Simulation summary

compound; space group; theory; result; experiment
MgZn2Cd3O6; P3m1; MACE-MPA-0 (machine-learned potential); "elastic constant C44 21.32 GPa; highest zone-centre vibration of the computed cell 552.6 cm⁻¹; energy of mixing from MgZn5O6 and MgCd5O6 in the P3m1 structure 27.94 meV/atom"; -
hexagonal AuCuSn2; P-6m2; MACE-MPA-0 (machine-learned potential); elastic constant C44 23.56 GPa; -
rhombohedral CoNiTiSnO6; R3; MACE-MPA-0 (machine-learned potential); "elastic constant C44 69.74 GPa; highest zone-centre vibration of the computed cell 655.8 cm⁻¹; energy of mixing from Ni2TiSnO6 and Co2TiSnO6 in the R3 structure 4.771 meV/atom"; -
trigonal PdNi2; P-3m1; PET-OMat-S (machine-learned potential); "elastic constant C44 70.96 GPa; Poisson's ratio (Hill average) 0.319; longitudinal speed of sound in a polycrystal 5.400 km/s; transverse speed of sound in a polycrystal 2.783 km/s; elastic Debye temperature 399.8 K"; -
hexagonal HfWN2; P-6m2; PET-OMat-S (machine-learned potential); "elastic constant C44 171.3 GPa; Poisson's ratio (Hill average) 0.243; longitudinal speed of sound in a polycrystal 6.168 km/s; transverse speed of sound in a polycrystal 3.594 km/s; elastic Debye temperature 533.4 K"; -
rhombohedral NaLi6Sc; R-3m; PET-OMat-S (machine-learned potential); "elastic constant C44 4.98 GPa; Poisson's ratio (Hill average) 0.377; longitudinal speed of sound in a polycrystal 4.503 km/s; transverse speed of sound in a polycrystal 2.001 km/s; elastic Debye temperature 239.4 K"; -
rhombohedral PbSnSSe; R3m; PET-OMAD-S (machine-learned potential); "elastic constant C44 44.65 GPa; Poisson's ratio (Hill average) 0.298; longitudinal speed of sound in a polycrystal 3.497 km/s; transverse speed of sound in a polycrystal 1.877 km/s; elastic Debye temperature 210.7 K"; -
tetragonal SrFeCO2; P4/mmm; PET-OMat-S (machine-learned potential); elastic constant C44 25.61 GPa; -
Sc2Al5InO12; R3; MACE-MPA-0 (machine-learned potential); "elastic constant C44 95.66 GPa; highest zone-centre vibration of the computed cell 725.4 cm⁻¹; energy of mixing from ScIn3O6 and ScAl3O6 in the R3 structure 23.85 meV/atom; Poisson's ratio (Hill average) 0.270; longitudinal speed of sound in a polycrystal 8.511 km/s; transverse speed of sound in a polycrystal 4.780 km/s"; -
BiSbSeTe2; R3m; SevenNet-l3i5+D3(BJ) (machine-learned potential); elastic constant C44 25.85 GPa; -
LiAgTaNbO6; R3; PBEsol; "elastic constant C44 43.41 GPa; highest zone-centre vibration of the computed cell 884.4 cm⁻¹; energy of mixing from Li2TaNbO6 and Ag2TaNbO6 in the R3 structure 18.02 meV/atom; Poisson's ratio (Hill average) 0.305; longitudinal speed of sound in a polycrystal 5.217 km/s; transverse speed of sound in a polycrystal 2.765 km/s"; -
rhombohedral MoSiC2; R3m; MACE-MPA-0 (machine-learned potential); elastic constant C44 66.90 GPa; -
tetragonal InGa2PAs2; I-4m2; PET-OMat-S (machine-learned potential); elastic constant C44 43.47 GPa; -
rhombohedral AlGaS3; R3c; PET-OMat-S (machine-learned potential); "elastic constant C44 27.98 GPa; highest zone-centre vibration of the computed cell 369.4 cm⁻¹; Poisson's ratio (Hill average) 0.315; longitudinal speed of sound in a polycrystal 6.281 km/s; transverse speed of sound in a polycrystal 3.264 km/s; elastic Debye temperature 414.1 K"; -
ilmenite-type nickel titanate; -; PBE; "elastic constant C44 78.82 GPa; largest spin moment on one atom 1.518 μB; Poisson's ratio (Hill average) 0.309; longitudinal speed of sound in a polycrystal 7.545 km/s; transverse speed of sound in a polycrystal 3.969 km/s; elastic Debye temperature 608.8 K"; ordered moment 2.25 μB (ilmenite, for Ni)
Mg2GeSiO6; R3; MACE-MPA-0 (machine-learned potential); "elastic constant C44 85.19 GPa; highest zone-centre vibration of the computed cell 712.5 cm⁻¹; Poisson's ratio (Hill average) 0.250; longitudinal speed of sound in a polycrystal 8.613 km/s; transverse speed of sound in a polycrystal 4.975 km/s; elastic Debye temperature 775.0 K"; -
ilmenite lithium niobate; -; CHGNet 0.3.0 (machine-learned potential); "elastic constant C44 6.18 GPa; Poisson's ratio (Hill average) 0.380; longitudinal speed of sound in a polycrystal 4.587 km/s; transverse speed of sound in a polycrystal 2.015 km/s; elastic Debye temperature 298.5 K"; "LiNbO3 (R3c): longitudinal speed of sound 6570 m/s, or 6.57 km/s, transverse speed of sound 3.57 km/s, Debye temperature 503 K (diffraction, niobium-rich crystal, X-ray Debye-Waller factor); LiNbO3 (trigonal, R3c): Poisson's ratio 0.261 (single crystal, 298 K, Hill average of single-crystal constants, adiabatic, ultrasonic pulse)"
rhombohedral Hg2Zn8SeS5Te4; R3m; PET-OMAD-S (machine-learned potential); "elastic constant C44 19.86 GPa; highest zone-centre vibration of the computed cell 328.1 cm⁻¹"; -
rhombohedral Li6AgZn; R-3m; PET-OMat-S (machine-learned potential); elastic constant C44 6.94 GPa; -
tetragonal HfTi2N3; I4/mmm; PET-OMAD-S (machine-learned potential); elastic constant C44 113.4 GPa; -
Al4AsPS3; P-6m2; PET-OMAD-S (machine-learned potential); "elastic constant C44 2.56 GPa; highest zone-centre vibration of the computed cell 396.4 cm⁻¹"; -
tetragonal ZrSnGeSiO8; I-4; MACE-MPA-0 (machine-learned potential); "elastic constant C44 35.39 GPa; highest zone-centre vibration of the computed cell 815.8 cm⁻¹; energy of mixing from Zr2GeSiO8 and Sn2GeSiO8 in the I-4 structure 7.517 meV/atom"; -
tetragonal HfZrNbN3; I4mm; PET-OMat-S (machine-learned potential); "elastic constant C44 79.43 GPa; Poisson's ratio (Hill average) 0.295; longitudinal speed of sound in a polycrystal 6.672 km/s; transverse speed of sound in a polycrystal 3.600 km/s; elastic Debye temperature 527.7 K"; -
rhombohedral MnCrIr6Si8; R3; PET-OMat-S (machine-learned potential); "elastic constant C44 42.89 GPa; highest zone-centre vibration of the computed cell 462.6 cm⁻¹; energy of mixing from CrIr3Si4 and MnIr3Si4 in the R3 structure 0.056 meV/atom"; -
TaCo2Ni; R-3m; SevenNet-0 (machine-learned potential); "elastic constant C44 48.24 GPa; highest zone-centre vibration of the computed cell 253.8 cm⁻¹; Poisson's ratio (Hill average) 0.401; longitudinal speed of sound in a polycrystal 5.097 km/s; transverse speed of sound in a polycrystal 2.077 km/s; elastic Debye temperature 304.8 K"; -
hexagonal Ca3Ag3P2As; P-62m; PET-MAD-S 1.6 (machine-learned potential); "elastic constant C44 44.36 GPa; Poisson's ratio (Hill average) 0.248; longitudinal speed of sound in a polycrystal 4.867 km/s; transverse speed of sound in a polycrystal 2.818 km/s; elastic Debye temperature 340.8 K"; -
Ga6N3P2As; P3m1; PET-MAD-S 1.6 (machine-learned potential); "elastic constant C44 53.39 GPa; Poisson's ratio (Hill average) 0.274; Vickers hardness (empirical estimate) 9.047 GPa"; -
trigonal TaVC; P3m1; MACE-MPA-0 (machine-learned potential); "elastic constant C44 77.58 GPa; Poisson's ratio (Hill average) 0.318; longitudinal speed of sound in a polycrystal 5.993 km/s; transverse speed of sound in a polycrystal 3.099 km/s; elastic Debye temperature 444.0 K"; -
rhombohedral Ga5PAs4; R3m; PET-OMat-S (machine-learned potential); "elastic constant C44 35.15 GPa; Poisson's ratio (Hill average) 0.238; Vickers hardness (empirical estimate) 6.014 GPa; longitudinal speed of sound in a polycrystal 4.882 km/s; transverse speed of sound in a polycrystal 2.863 km/s; elastic Debye temperature 331.2 K"; -
hexagonal Ga2TeSe; P63mc; PET-OMat-S+D3(BJ) (machine-learned potential); elastic constant C44 8.24 GPa; -
rhombohedral ScGaAl2O6; R3; SevenNet-l3i5 (machine-learned potential); "elastic constant C44 85.20 GPa; Poisson's ratio (Hill average) 0.294; longitudinal speed of sound in a polycrystal 8.547 km/s; transverse speed of sound in a polycrystal 4.615 km/s; elastic Debye temperature 715.7 K"; -
rhombohedral PbTiCl6; R3; PET-MAD-S 1.6+D3(BJ) (machine-learned potential); "elastic constant C44 6.01 GPa; Poisson's ratio (Hill average) 0.335"; -